Computed values

harmonic transition-state theory on optB88-vdW//rev-vdW-DF2 gives the reaction AlH3Cl* → AlH3* + Cl* on Al-terminated θ-CuAl2(001) (remark: the same calculation in rev-vdW-DF2 missed its lab check on barriers) a log10(kf/s⁻¹) at 200 °C of 9.9, a log10(kf/s⁻¹) at 300 °C of 10.5, a log10(kf/s⁻¹) at 400 °C of 11.0 and a log10 of the backward rate constant in site⁻¹ s⁻¹ at 300 °C and unit coverages of 10.4. harmonic transition-state theory on optB88-vdW//rev-vdW-DF2 gives the reaction WH2Cp2* → WH2(Cp)* + (Cp)* on W(110) (remark: the same calculation in rev-vdW-DF2 missed its lab check on barriers; the barrier may be too low, as DFT didn't follow the whole path; the barrier may be far too high, as the path may not begin at the reactant's lowest pose; it probably has a faster way to split) a log10(kf/s⁻¹) at 200 °C of 7.5, a log10(kf/s⁻¹) at 300 °C of 8.4, a log10(kf/s⁻¹) at 400 °C of 9.0, a log10 of the backward rate constant in site⁻¹ s⁻¹ at 300 °C and unit coverages of 5.1 and a log10 of the reaction probability per incident gas molecule at 300 °C of 0.0. harmonic transition-state theory on RPBE//rev-vdW-DF2 predicts that the reaction PhEt* + O* → cyclo[C(CHCH3)CHCHCHCHCH]* + OH* on Mo(321) (PhEt: ethylbenzene) has a log10 of the forward rate coefficient in s⁻¹ per surface site at 200 °C, for unit coverages of the reactants of 0.1, a log10 of the forward rate coefficient in s⁻¹ per surface site at 300 °C, for unit coverages of the reactants of 2.3, a log10 of the forward rate coefficient in s⁻¹ per surface site at 400 °C, for unit coverages of the reactants of 3.8 and a log10 of the backward rate constant in site⁻¹ s⁻¹ at 300 °C and unit coverages of 0.8. harmonic transition-state theory on r2SCAN+rVV10//rev-vdW-DF2 predicts that the dissociation of adsorbed CH4 into adsorbed CH3 and H on I-precovered Ir(111) (5.8 I atoms per nm²) (cell cross-section 1.03 nm^2) (remark: the same calculation in rev-vdW-DF2 missed its lab check on clean surfaces' barriers) has a log10(kf/s⁻¹) at 200 °C of 3.2, a log10(kf/s⁻¹) at 300 °C of 4.5, a log10(kf/s⁻¹) at 400 °C of 5.4, a log10 of the backward rate constant in site⁻¹ s⁻¹ at 300 °C and unit coverages of 5.8 and a log10(reaction probability per collision from the gas) at 300 °C, site blocking by the layer ignored of -6.4. harmonic transition-state theory on optB88-vdW//rev-vdW-DF2 gives the elementary step SiCl2CH2CHCH2* → SiClCH2CHCH2* + Cl* on the Ni-terminated (100) surface of δ-Ni2Si (axes b < a < c) (remark: the same calculation in rev-vdW-DF2 missed its lab check on barriers) a log10(kf/s⁻¹) at 200 °C of 9.6, a log10(kf/s⁻¹) at 300 °C of 10.2, a log10(kf/s⁻¹) at 400 °C of 10.6 and a log10 of the backward rate constant in site⁻¹ s⁻¹ at 300 °C and unit coverages of 11.2. harmonic transition-state theory on optB88-vdW//rev-vdW-DF2 gives SiF2N(CH3)2(a) → N(CH3)2(a) + SiF2(a) at the Si-terminated TaSi2(10-12) surface (remark: the same calculation in rev-vdW-DF2 missed its lab check on barriers) a log10(kf/s⁻¹) at 200 °C of 5.8, a log10(kf/s⁻¹) at 300 °C of 7.2, a log10(kf/s⁻¹) at 400 °C of 8.1 and a log10 of the backward rate constant in site⁻¹ s⁻¹ at 300 °C and unit coverages of 11.1. harmonic transition-state theory on r2SCAN+rVV10//rev-vdW-DF2 gives *CH3NH → *CH2NH + *H over Co(0001) (remark: the same calculation in rev-vdW-DF2 missed its lab check on barriers) a log10(kf/s⁻¹) at 200 °C of 7.9, a log10(kf/s⁻¹) at 300 °C of 8.8, a log10(kf/s⁻¹) at 400 °C of 9.4 and a log10 of the backward rate constant in site⁻¹ s⁻¹ at 300 °C and unit coverages of 6.9. harmonic transition-state theory on rev-vdW-DF2 gives H2(ads) → 2 H(ads) on Ru(0001) with 7.9 preadsorbed H atoms per nm² (cell cross-section 1.02 nm^2) (remark: this method missed its lab check on clean surfaces' barriers) a log10(kf/s⁻¹) at 200 °C of 12.6, a log10(kf/s⁻¹) at 300 °C of 12.8, a log10(kf/s⁻¹) at 400 °C of 12.9, a log10 of the backward rate constant in site⁻¹ s⁻¹ at 300 °C and unit coverages of 7.1 and a log10(reaction probability per collision from the gas) at 300 °C, site blocking by the layer ignored of 0.0.